DFT results

[HSE] Nb6TeS (space group F4132), 2 + 2 superlattice: density of states within about 0.4 eV of the Fermi level = 0.473 states/eV per atom
[r2SCAN+D4] SrInBi2 (space group P4/mmm): density of states within about 0.4 eV of the Fermi level = 0.391 states/eV per atom